DFT results

oxidative reaction of H2O2 with the Si–H bond of the silicon model cluster Si(SiH3)2(OH)–H in aqueous medium, extra explicit H2O: 3, etchant: 1 mol/L, reaction type: multistep oxidation
functional: ωB97M-V/C-PCM//B3LYP-D4
remark: this method missed its lab check
Gibbs energy of the intermediate relative to the separated reactants (adduct, 25 °C): 79.9 kJ/mol
Gibbs energy of the second transition state relative to the separated reactants (H-O forms, Si-H breaks, O-O breaks and H transfer, 25 °C): 129.5 kJ/mol

cleavage of the Al–N bond by NH3 in water for the Al(OH)2(H2O)-NHAl(OH)2(H2O) cluster model of AlN, extra explicit waters: 3, etchant: 1 M, path: new group binds to the metal first
functional: ωB97M-V/SMD//B3LYP-D4
remark: this method missed its lab check; includes the metal's uptake of water; the metal may hold too few waters; forms with a further bridge, which can be much lower, were left out
Gibbs energy of the intermediate relative to the separated reactants (with the bond whole and a new group other than water on the metal, 25 °C): -15.6 kJ/mol
Gibbs energy of the second transition state relative to the separated reactants (Al-N breaks, 25 °C): 38.9 kJ/mol
Gibbs energy of the product complex relative to the separated reactants (25 °C): -55.5 kJ/mol

aqueous cleavage of the Si-H bond of Si(OSiH3)3-H (a cluster model of silicon's native oxide) by water (helped by ethylenediamine), 3 extra explicit H2O, [etchant] = 1 M, associative pathway
functional: ωB97M-V/C-PCM//B3LYP-D4
remark: this method missed its lab check
Gibbs energy of the intermediate relative to the separated reactants (adduct, 25 °C): 24.1 kJ/mol
Gibbs energy of the second transition state relative to the separated reactants (Si-H breaks and 2 H transfers, 25 °C): 59.4 kJ/mol

cleavage of the Ga–N bond by NH3 in water for the Ga(OH)2(H2O)-NHGa(OH)2(H2O) cluster model of GaN, extra explicit waters: 3, etchant: 1 M, path: new group binds to the metal first
functional: r²SCAN-D4/SMD//B3LYP-D4
remark: this method missed its lab check; includes the metal's uptake of water; the metal may hold too few waters; forms with a further bridge, which can be much lower, were left out
Gibbs energy of the intermediate relative to the separated reactants (with the bond whole and a new group other than water on the metal, 25 °C): -25.0 kJ/mol